First-principles data

Ti2BaAs2O (P4/mmm), N-on-O substitution (N_O), 1/4 substitution / MACE-MPA-0 (machine-learned potential) / ΔE_sub: 2.37 eV
rock-salt LaTe (Fm-3m), Y-on-La substitution (Y_La), 1/16 substitution / PET-MAD-S 1.6 (machine-learned potential) / ΔE_sub: 0.66 eV
Ge3SiO8 (C2/m), Al substituting for Si, 1 in 4 / PET-OMat-S (machine-learned potential) / ΔE_sub: 0.47 eV
rock-salt ZrN (Fm-3m), C substituting for N, 1 in 16 / DFT-r2SCAN (remark: doubtful) / ΔE_sub: 1.34 eV
pyrite CuS2, P-on-S substitution (P_S), 1/16 substitution / PET-OMAD-S (machine-learned potential) / ΔE_sub: 0.28 eV
SnGeO4 (Cmmm), In-on-Sn substitution (In_Sn), 1/4 substitution / DFT-PBEsol / ΔE_sub: 2.32 eV
AlTi (C2/m), vanadium-on-Ti substitution, 1/18 substitution / DFT-PBEsol / ΔE_sub: 0.61 eV
alpha-GaN, Fe-on-Ga substitution (Fe_Ga), 1/24 substitution / DFT-PBEsol / ΔE_sub: 2.24 eV
SnTiSe4 (P3m1), Bi-on-Ti substitution (Bi_Ti), 1/4 substitution / MACE-MPA-0+D3(BJ) (machine-learned potential) / ΔE_sub: 2.55 eV
Al2Ti4CN (P-3m1), Ga-on-Al substitution (Ga_Al), 1/8 substitution / MACE-MPA-0 (machine-learned potential) / ΔE_sub: -0.18 eV
BiGaPt6 (P4/mmm), Ge-on-Ga substitution (Ge_Ga), 1/4 substitution / MACE-MPA-0 (machine-learned potential) / ΔE_sub: 0.70 eV
Ag2ClBr (P3m1), Zn substituting for Ag (next to 1 Br and 3 Cl), 1 in 18 / DFT (LDA) (remark: doubtful: it includes the strain energy of another functional's geometry) / ΔE_sub: -0.11 eV
black As, substitutional Zn (Zn_As), 1/24 substitution / DFT-r2SCAN (remark: doubtful: it includes the strain energy of another functional's geometry) / ΔE_sub: 0.65 eV
C (R-3m), N substituting for C, under +0.5% of biaxial strain in the (111) plane, 1 in 32 / DFT-PBEsol / ΔE_sub: 4.06 eV
hexagonal WC (P-6m2), Se substituting for C, under -3% of biaxial strain in the (0001) plane, 1 in 18 / DFT-PBEsol (remark: doubtful: it includes the strain energy of another functional's geometry) / ΔE_sub: 4.36 eV
Sc3Al2N5 (C2/m), Si substituting for N (next to 4 Al and 2 Sc), 1 in 15 / SevenNet-l3i5 (machine-learned potential) / ΔE_sub: 5.62 eV
GeSi5 (Pmma), B-on-Si substitution (B_Si) (site 2 of 5), 1/40 substitution / DFT-PBEsol / ΔE_sub: 0.80 eV
Pb4SSe2Te (Pmmm), As-on-S substitution (As_S), 1/4 substitution / DFT-PBEsol (remark: doubtful) / ΔE_sub: 1.47 eV
MoSnS4 (P-6m2), Sc-on-Sn substitution (Sc_Sn), 1-in-4 doping, with -2% equibiaxial strain parallel to (0001) / PET-OMat-S (machine-learned potential) (remark: doubtful: it includes the strain energy of another functional's geometry) / ΔE_sub: -3.99 eV
FeScGe (P31m), Ru-on-Fe substitution (Ru_Fe), 1/9 substitution / DFT-PBE / ΔE_sub: -0.59 eV
Pt2S2SeTe (Pm), Br-on-Te substitution (Br_Te), 1/4 substitution / PET-MAD-S 1.6 (machine-learned potential) (remark: doubtful: it includes the strain energy of another functional's geometry) / ΔE_sub: 0.23 eV
Ta2WMoC4 (C2), P substituting for C (next to 2 Mo, 3 Ta and 1 W), 1 in 12 / DFT-r2SCAN / ΔE_sub: 0.01 eV
Si5C3 (P-43m), Mn-on-Si substitution (Mn_Si) (next to 4 Si), 1/20 substitution / DFT-PBE (remark: doubtful: it includes the strain energy of another functional's geometry) / ΔE_sub: 2.21 eV
Al3GaO6 (R3), Hg-on-Ga substitution (Hg_Ga), 1/4 substitution / PW91 (remark: doubtful: it includes the strain energy of another functional's geometry) / ΔE_sub: 6.40 eV
α-SnO (P4/nmm), Li-on-Sn substitution (Li_Sn), 1/16 substitution / PET-OMat-S (machine-learned potential) (remark: doubtful: it includes the strain energy of another functional's geometry) / ΔE_sub: -1.08 eV
Cu6GaSn (P-6m2), Hg substituting for Ga, 1 in 6 / r2SCAN+rVV10 (remark: doubtful: it includes the strain energy of another functional's geometry) / ΔE_sub: 0.64 eV
Ta2AgSb3 (P-4m2), Mg-on-Ag substitution (Mg_Ag), 1/4 substitution / DFT-PBE (remark: doubtful: it includes the strain energy of another functional's geometry) / ΔE_sub: -0.43 eV
ZnS (R3m), Cl substituting for S (site 1 of 3), 1 in 12 / revPBE (remark: doubtful: it includes the strain energy of another functional's geometry) / ΔE_sub: 1.75 eV
GeSi2C2Sn (Cm), Ga-on-Si substitution (Ga_Si), 1/10 substitution / DFT-PBE (remark: doubtful: it includes the strain energy of another functional's geometry) / ΔE_sub: 0.54 eV
ZnHgSeTe (P3m1), Br-on-Te substitution (Br_Te), 1/9 substitution / r2SCAN+rVV10 (remark: doubtful: it includes the strain energy of another functional's geometry) / ΔE_sub: -0.38 eV
AlGa5N4As2 (P3m1), O-on-N substitution (O_N) (site 2 of 4), 1/12 substitution / DFT-r2SCAN / ΔE_sub: -1.19 eV
Zn6Be2S6TeSe (Pm), P-on-S substitution (P_S) (site 4 of 6), 1/12 substitution / PET-OMat-S (machine-learned potential) / ΔE_sub: 1.65 eV